single-layer In2O3 with an α-In2Se3-type structure, relaxed from a polar start, tetrahedral metal below and octahedral metal above by DFT (r2SCAN) (remark: not checked against measurements; another form is lower than the polar one) => lattice constant 3.386 Å, thickness between its outer atomic planes 4.83 Å, height of the middle anion above the metals' mean 0.332 Å, out-of-plane 2D polarization (positive upward) -21.92 pC/m, electrostatic potential step (vacuum above minus below) -2.475 V
Ga-Zn-O in the amorphous phase (Ga:Zn at. ratio 1:1), O atom (bonded to 1 Ga and 3 Zn; 3.60 Å from the defect) at an O vacancy holding one H (charge -1; as H on metal; the missing O was bonded to 2 Ga and 1 Zn; nearest metals Ga at 1.8 Å, Ga at 1.8 Å, Zn at 2.4 Å, Zn at 3.0 Å and Zn at 3.3 Å) by DFT (r2SCAN) (remark: such values missed their lab check; a learned potential made the glass; metals trap two of the electrons) => quadrupole coupling C_Q of ¹⁷O -3.04 MHz, field-gradient asymmetry η 0.38
a-InGaZnO (In:Ga:Zn = 3:1:1), Zn atom (neighbours O at 2.03, 2.06, 2.09, 2.12 and 2.22 Å; nearest metal In at 3.07 Å), pristine structure from quench run 6 by DFT (r2SCAN) (remark: not checked against measurements; a learned potential made the glass) => initial-state Zn 1s binding-energy shift (relative to its element's mean in the defect-free film) 0.05 eV
diamond(111) with F on all top C atoms, one apiece, etch step (*C)3CF + F(g) → (*C)2CF2 + *C• (F• breaking the C-C back bond), simulation cell with a 0.88 nm² cross-section parallel to the surface by HSE06-D3(BJ)//r2SCAN+rVV10 (remark: this method missed its lab check on barriers; its electronic state is in doubt; semilocal DFT tends to lower or remove radicals' barriers) => reverse barrier 1.28 eV
HfZrO4 (hafnium zirconate) (#65), Ag interstitial defect by hybrid DFT (HSE06) (remark: this charge state isn't settled) => distance from the Ag atom to its nearest neighbour, O (charge -4) 2.20 Å
interstitial Ir in p-OSG (SiCOH), CH3/Si = 2/3, εF = Eg/2, referenced to the VBM by DFT (r2SCAN) (remark: not checked against measurements; the glass is a bond-switching model) => most stable charge state 0.00 e
the reactant complex of the gas-phase ligand exchange ScH2Cl + BH3 → ScH3 + BH2Cl, singlet by ωB97X-D3(BJ) => H-B Mayer bond order (additional bond between the two reactants) 0.76, total Hirshfeld charge on the first reactant's atoms 0.19 e
parallel bilayer of CdI2-type ZnBr2 on GaSe in AbbA AbC stacking, bottom-up stacking notation, uppercase anions, strained into a commensurate 1×1 cell by HSE06-D3(BJ) on r2SCAN+rVV10 geometries (remark: not checked against measurements; sensitive to the layer spacing, which this method didn't relax) => energy relative to AbbA BcA stacking 80.96 meV per unit cell
near-interface interstitial H atom in the HfO2-on-GaN(0001) stack, a-HfO2 on Ga-face GaN(0001), interface 1, 1.3 Å into the a-HfO2, 1 O neighbours for q = +1, 2 Hf for q = -1 by DFT (r2SCAN) (remark: one site in one model; one charge is only metastable; includes a wider rearrangement of the stack; not converged with the cell's size; the same calculation in HSE06 missed its lab check) => transition level above valence band of GaN (+1/-1) 2.48 eV
clean anatase TiO2(101), Si atom (in SiH2; bonded to 2 H, and to 2 O of the surface) of the adsorbed product of the step SiH3* → SiH2* + H* (earlier: SiH3(NiPr2) dissociates at its bond to NiPr2), coverage = 0.86/nm2 by PBEsol ΔSCF on r2SCAN+rVV10 geometries (remark: its lab check passed, but had no case like this; the product may have lower forms) => core-level Si 2p3/2 binding energy (from the vacuum level of the adsorbate-free surface, calibrated to one measured line) 106.83 eV
monoclinic hafnium(IV) oxide (#14), Hf-site Os, charge +2, spin 1, about C1 symmetry, nucleus: O with 1 Os at 2.02 Å and 3 Hf at 2.23 to 2.35 Å, 2.02 Å from the atom with the most spin by hybrid DFT (HSE06) => principal ¹⁷O hyperfine value (smallest in size) -4.19 MHz, principal ¹⁷O hyperfine value (middle in size) 5.18 MHz, principal ¹⁷O hyperfine value (largest in size) -13.7 MHz, core-polarization part of the isotropic ¹⁷O hyperfine coupling 4.88 MHz
α-aluminum(III) oxide (#167), O-site C adjacent to Al-site Zn, charge 0, spin 1/2, about C1 symmetry, nucleus: Al with 5 O at 1.85 to 1.99 Å and 1 C at 2.04 Å, 2.04 Å from the atom with the most spin by hybrid DFT (HSE06) (remark: this charge is never the stable one) => quadrupole coupling eQVzz/h of ²⁷Al -5.35 MHz, field-gradient asymmetry η 0.53, net spin on the atom (in its Voronoi cell) 0.032 electrons, net s spin on the atom (in its PAW sphere) 0.006 electrons, net p spin on the atom (in its PAW sphere) 0.012 electrons, net d spin on the atom (in its PAW sphere) 0.007 electrons
one lithium atom on an unsupported 1T-TiS2 monolayer with two sulfur vacancies, one on each side, at the closest possible distance, saddle-point geometry for through-sheet diffusion by r2SCAN+rVV10 => shortest Li-S distance 2.55 Å
slab model of the orthorhombic Pca21 ZrO2 (001) surface (free-standing, 6 cation layers), polar axis c, 1×2 cell, 2 OH⁻ on the positive face and 2 H⁺ on the negative face, co-doped with 1 Ta for Zr and 1 N for O per 53 Å² cell, dopants in the outermost cation layer at the negative face by r2SCAN+rVV10 (remark: not checked against measurements) => mean effective coordination number of Ta 4.1, mean bond length of Ta 1.898 Å, mean Bader charge of Ta 2.81 e, mean number of cations bound to NH2 2, mean bond length of NH2 2.34 Å, mean Bader charge of NH2 -0.64 e
reaction Pt(CH3)2(cod)(g) + 10 O2(g) → Pt(s) + 10 CO2(g) + 9 H2(g), cod: 1,5-cyclooctadiene by rev-vdW-DF2 (remark: this method missed its lab check, putting depositions too far uphill) => electronic reaction energy -38.59 eV, reaction free energy with each gas at 1 bar (200 °C) -44.41 eV, reaction free energy with each gas at 1 bar (300 °C) -45.34 eV, reaction free energy with each gas at 1 bar (400 °C) -46.30 eV
SiO2 on 4H-SiC(0001) and (000-1), Si atom (bonded to 3 C at 1.87 to 1.98 Å; 1.9 Å from the defect's centre; 3.1 Å into the 4H-SiC from the interface at the Si face (0001) of 4H-SiC) at a C vacancy (charge 0; 1.3 Å into the 4H-SiC from the interface at the Si face (0001) of 4H-SiC) in a stack by HSE06 ΔSCF (remark: atoms' shifts narrowly missed their lab check; one small model of the interface; atoms move off their sites; the frozen core made Si's shifts 12% too large in test molecules) => core-level Si 2p binding-energy shift (relative to the mean line inside the 4H-SiC without the defect) -0.51 eV
gaseous AlMe2(PH3), name: dimethyl(phosphine)aluminium by G0W0@ωB97X-D3(BJ)//ωB97X-D3(BJ) (remark: not checked against measurements) => binding energy of occupied level 7 (counted from the highest, with levels of like energy grouped) 13.2 eV, binding energy of occupied level 8 (counted from the highest, with levels of like energy grouped) 13.5 eV, binding energy of occupied level 9 (counted from the highest, with levels of like energy grouped) 13.5 eV, binding energy of occupied level 10 (counted from the highest, with levels of like energy grouped) 13.7 eV, binding energy of occupied level 11 (counted from the highest, with levels of like energy grouped) 14.6 eV, binding energy of occupied level 12 (counted from the highest, with levels of like energy grouped) 14.7 eV
baddeleyite (zirconium(IV) oxide), Zr-site Y adjacent to Zr-site Y, charge -1, spin 1/2, about C1 symmetry, nucleus: O with 2 Zr at 2.00 to 2.10 Å and 1 Y at 2.18 Å, 2.86 Å from the atom with the most spin by r2SCAN on HSE06 geometries (remark: this charge is never the stable one) => quadrupole coupling eQVzz/h of ¹⁷O 1.39 MHz, net spin on the atom (in its Voronoi cell) 0.032 electrons
an O vacancy near the interface of Al2O3/SiO2 on Si(001), 0.9 Å into the amorphous SiO2 from interface 4, the lower (001) face of Si against SiO2, at a site bonded to 2 Si by hybrid DFT (HSE06) (remark: one site in one model; a metastable level; includes a wider rearrangement of the stack; not converged with the cell's size; this method missed its lab check) => vertical level above valence band of Si (charge +2 to +1) 0.74 eV, relaxation energy after the vertical transition (charge +2 to +1) 0.43 eV, vertical level above valence band of Si (charge +1 to +2) 0.00 eV, relaxation energy after the vertical transition (charge +1 to +2) 0.31 eV, mass-weighted displacement ΔQ between the charge states (+2/+1) 3.3 amu^½ Å
CH3CH2I(ads) → CH3CHI(ads) + H(ads) on Ir(111) at an I precoverage of 4.8 nm⁻², 1.03 nm² of surface per periodic cell by RPBE//rev-vdW-DF2 => energy of the transition state relative to the gas-phase reactant 1.98 eV, energy of the transition state less that on the clean surface, both relative to the gas 1.15 eV
reaction [As(C2H3O2)(OH)2] + C2H4O2 ⇌ [As(C2H3O2)2(OH)] + H2O in aqueous solution, ligand, in any protonation state: acetate by PBE0-D3(BJ)/SMD//B3LYP-D4 with no outer waters (remark: not checked against measurements, and ωB97M-V/SMD's mean absolute error on binding constants is 9.3 log units) => log10 of the equilibrium constant at 25 °C -3.8
cubic ZrC (zirconium(IV) carbide) (#225), vacancy-mediated Pd diffusion, substitutional on the Zr site, paired with V_Zr by RPBE on r2SCAN geometries (remark: the same calculation in r2SCAN missed its lab check; a lower path may be missing) => activation energy of diffusion at a fixed vacancy concentration 1.76 eV
rutile tin(IV) oxide, Sn-site Ca, charge -1, spin 1/2, about Cs symmetry, nucleus: Sn with 6 O at 1.99 to 2.12 Å, 2.12 Å from the atom with the most spin by r2SCAN on HSE06 geometries (remark: the isotropic part lacks core polarization) => isotropic ¹¹⁹Sn hyperfine coupling a 148 MHz, axial ¹¹⁹Sn hyperfine coupling b (A∥ = a + 2b) 4.73 MHz
zinc-blende indium monoarsenide (#216), Al interstitial defect, +3 charge state, 1 × 10²⁰ defects per cm³, excluding phonon scattering by free carriers by r2SCAN + T-matrix and Boltzmann transport (remark: this method missed its lab check on dopants that give free carriers; the defect's scattering is probably a little low; the host's gap nearly or wholly closes in this functional) => mean phonon-defect scattering rate (0.5 THz) 0.039 ns⁻¹, mean phonon-defect scattering rate (1 THz) 3.8 ns⁻¹, mean phonon-defect scattering rate (1.5 THz) 78 ns⁻¹, mean phonon-defect scattering rate (2 THz) 62 ns⁻¹
β-Si3N4(0001) surface with 6.0 NH2/nm² and 6.0 NH/nm², reaction N-Ta(NMe2)4* + N2H4 → N-Ta(NMe2)3(NHNH2)* + HNMe2 (co-reactant's ligand exchange; following N-H* + Ta(NMe2)5 → N-Ta(NMe2)4* + HNMe2; the grafted Ta is bonded to one NH of the surface), calculated in a cell of 1.50 square nanometers by HSE06-D3(BJ)//r2SCAN+rVV10 with a ωB97M-V cluster correction (remark: r2SCAN+rVV10 missed its lab check on barriers; a higher saddle may lie on the way) => activation barrier (from the adsorbed state) 1.39 eV, transition-state energy (relative to the separated reactants) 0.87 eV, reverse barrier (from the adsorbed products) 0.58 eV, overall barrier (largest rise from any state to a later one, desorption included) 1.39 eV
Zn2SnO4 (P4122):In_Zn 12.5%, 3.1×10²¹ cm⁻³, periodically repeated neutral dopants, site with 4 O neighbors and point symmetry 2, r2SCAN lattice constants of the pristine host, no SOC by HSE06 on r2SCAN geometries (remark: this method missed its lab check; another form is close in energy, and other methods may prefer it) => rise of the absorption edge (undoped host with as many electrons in rigid bands) 1.940 eV, optical effective mass (undoped host with as many electrons in rigid bands) 0.567 m_e, unscreened plasma energy (undoped host with as many electrons in rigid bands) 2.74 eV
Ga-Zn-O in the amorphous phase (Ga:Zn at. ratio 2:1), O atom (neighbours Ga at 1.84 Å (which has 4 O), Ga at 1.90 Å (4 O), Ga at 1.90 Å (5 O)), undefected host, quenched structure no. 7, broadening width 1 eV, energies corrected to reproduce the experimental peak in ZnO by r2SCAN with a full core hole (remark: such values missed their lab check; a learned potential made the glass) => onset of the O K-edge absorption (where the cross-section reaches 0.25 Mb) 532.85 eV, centroid of the O K-edge absorption (over 528 to 548 eV) 539.16 eV, peak energy of the O K-edge absorption (1st of 4 peaks) 534.4 eV, peak energy of the O K-edge absorption (2nd of 4 peaks) 535.8 eV, peak energy of the O K-edge absorption (3rd of 4 peaks) 541.3 eV, peak energy of the O K-edge absorption (4th of 4 peaks) 544.3 eV
one nitrogen atom introduced into the amorphous W4N structure, single periodic cell, energetically preferred site, surrounded by W at 2.03, 2.03, 2.04, 2.23, 2.31 Å, static energies without ZPE by PBEsol on rescaled r2SCAN geometries (remark: not checked against measurements; the glass itself settled at a site, which makes this unsure; a learned potential made the glass) => solution energy at the most stable site (per atom, from N2 gas) -1.32 eV
hexagonal Pd2Si (dipalladium silicide) (#189), B interstitial migration, highest-D direction, nearly independent of orientation by r2SCAN + harmonic transition-state theory (remark: not checked against measurements) => log10 of the diffusivity in m²/s (100 °C) -22.9, log10 of the diffusivity in m²/s (400 °C) -15.5, log10 of the diffusivity in m²/s (800 °C) -12.2, activation energy of diffusion (Arrhenius slope at 400 °C) 1.21 eV, log10 of the diffusion prefactor D0 in m²/s (400 °C) -6.4
a-SiO2 (4.1 OH/nm²), band of the bend of OH bonded to Si (mixed with the Si-O stretch of OH bonded to Si; motion of the slab's own bonds; the 3rd highest in wavenumber of 3 such; 3 modes per cell), cell covering 1.5 square nanometres by DFT (PBEsol) (remark: such values missed their lab check in r2SCAN+rVV10; one small patch, and a learned potential made the glass; less sure, as it couples to atoms that were held) => harmonic wavenumber (intensity-weighted mean) 836 cm-1
diamond-cubic Ge (Fd-3m), Mg on Ge's site, at the measured lattice, charge -1, spin 1/2, about Cs symmetry, nucleus: Ge with 3 Ge at 2.42 to 2.44 Å and 1 Mg at 2.51 Å, 4.17 Å from the atom with the most spin, mean of 2 alike by r2SCAN on HSE06 geometries (remark: not fully relaxed; probably depends on the cell's size; sensitive to the k-mesh) => net spin on the atom (in its Voronoi cell) 0.030 electrons
MgSiO3 (amorphous), reaction Si-O + H2 → Si-H + H-O of one molecule with one Si-O bond, local geometry of one site picked for a low-energy final state: 1.62 Å bond from the attacked Si (4 O ligands) to the leaving O (bound to 1 Si and 2 Mg, angles to the bond 91° and 170°) by r2SCAN+rVV10 (remark: a learned potential made the glass) => calculated gap of the cell at Γ (before the molecule comes) 4.24 eV, calculated gap of the cell at Γ (with the molecule beside it, before it reacts) 4.07 eV, calculated gap of the cell at Γ (at the transition state) 3.85 eV, calculated gap of the cell at Γ (in the product) 4.53 eV